Al₃B₃N₄As₂ (space group P3m1), -1% (0001) biaxial strain | rSCAN | electronic density of states near the Fermi level (within about 0.4 eV): 0.093 states/eV per atom
NbZr₃Se₅Te₃ (space group P3m1) | rVV10 | ΔE_f: -0.90 eV atom⁻¹
barium manganese tungstate (Ba₂MnWO₆) (space group I4/mmm) | CHGNet 0.3.0 (machine-learned potential) (remark: not the ground state) | cell volume per atom: 14.5 A^3/atom
ordered Hg₀.₇₅Zn₀.₂₅S₀.₅Se₀.₅ (space group Cmm2) | DFT (r2SCAN) (remark: doubtful: two programs disagree under PBEsol) | 589 nm extinction coefficient: 0.588
NaCl-type chromium monocarbide, -1% (001) biaxial strain | DFT-PBEsol (remark: without LO-TO splitting) | highest phonon wavenumber at q = 0 (without LO–TO splitting): 519 1/cm
CuAu5 (space group C2/m) | PET-OMat-S (machine-learned potential) | cell volume per atom: 17.0 A^3/atom
vanadium indium oxide (VIn₃O₆) (space group R3), AFM, alternating (101̄1) planes | DFT-PBEsol | crystallographic density D_x: 6.783 g/cm^3 | average nearest-neighbour interatomic distance: 2.042 Å
gallium bismuth telluride (Ga₃BiTe₂) (space group I4/mmm) | vdW-DF3-opt1 | cell volume per atom: 25.3 A^3/atom
CrMn₂Fe intermetallic (space group Fm3̄m) | MEAM (force field) | softest optical mode frequency at q = 0 (negative if unstable): 203.3 1/cm
ordered SnS₀.₅Se₀.₅, freestanding sheet | DFT (LDA) | IP: 4.55 eV
ZrNbSe2Te2 (space group P-3m1) | rev-vdW-DF2 (remark: without LO-TO splitting) | highest phonon wavenumber at q = 0 (without LO–TO splitting): 270 1/cm
yttrium palladium sulfide (YPd₅S) (space group P4/mmm) | BEEF-vdW | ΔE_f: -0.58 eV atom⁻¹
LiCaBN2 (space group I-4m2) | hybrid DFT (HSE06) | second-order elastic constant C33: 102.1 GPa | second-order elastic constant C44: 6.89 GPa | ν (Hill average): 0.399 | longitudinal acoustic velocity (polycrystalline average): 6.872 km s⁻¹ | transverse wave speed c_T in a polycrystalline solid: 2.812 km s⁻¹ | Θ_D (elastic): 375.1 K
Mo3NbSe8 (space group P-6m2) | DFT (LDA) (remark: doubtful: it includes the strain energy of another functional's geometry) | ΔE_f: -0.75 eV atom⁻¹
TlSnSbBr6 (space group P312), -2.4% biaxial strain in the (0001) plane | r²SCAN+rVV10 | theoretical lowest direct bandgap: 2.287 eV
LuMgSn₂ intermetallic (space group P4/nmm) | PET-OMAD-S (machine-learned potential) | second-order elastic constant C44: 34.16 GPa | ν (Hill average): 0.296 | longitudinal acoustic velocity (polycrystalline average): 3.477 km s⁻¹ | transverse wave speed c_T in a polycrystalline solid: 1.873 km s⁻¹ | Θ_D (elastic): 216.8 K
barium iridium platinum oxide (BaIrPtO₆) (space group P312) | DFT (LDA) (remark: doubtful) | cell volume per atom: 14.5 A^3/atom
hafnium vanadium cadmium carbide (HfV₃Cd₂C₂) (space group P3m1) | DFT-PBEsol | theoretical E_g: 0.00 eV
TiAu₃ intermetallic (space group Pmmn) | vdW-DF-cx | power reflection coefficient at 589 nm: 45.93 % | refractive index at a wavelength of 589 nm: 3.337 | 589 nm extinction coefficient: 2.424 | refractive index at a wavelength of 193 nm: 1.138 | 193 nm extinction coefficient: 1.994
strontium copper oxide (SrCu₂O₂) (space group I4₁/amd) | DFT (r2SCAN) (remark: doubtful) | electron effective mass m*: 0.53 m_0
Ba₂AgAuIn intermetallic (space group Imm2) | PET-MAD-S 1.6 (machine-learned potential) | modulus of rigidity (Hill average): 13.79 GPa | Hill Young's modulus E_H: 36.52 GPa | ν (Hill average): 0.325 | longitudinal acoustic velocity (polycrystalline average): 2.677 km s⁻¹ | transverse wave speed c_T in a polycrystalline solid: 1.364 km s⁻¹ | Θ_D (elastic): 144.7 K
potassium manganese bismuth chloride (KMnBiCl₆) (space group P312), magnetic ordering: ferromagnetic | DFT (r2SCAN) | largest on-site spin moment: 4.533 μB
hafnium titanium oxide (Hf₂TiO₅) (space group Cmc2₁), under 8 GPa | DFT (r2SCAN) (remark: doubtful: the cell's symmetry or starting geometry may have kept it from a lower structure) | lattice parameter along the a axis: 3.991 Å | cell length b: 9.821 Å | unit-cell parameter c: 10.38 Å | crystallographic density D_x: 7.912 g/cm^3 | average nearest-neighbour interatomic distance: 2.012 Å | shortest bond length from Hf to its first coordination sphere: 1.962 Å
ordered MnAl₀.₅In₀.₅ (space group P4/mmm) | SevenNet-0 (machine-learned potential) | ΔE_f: 0.03 eV atom⁻¹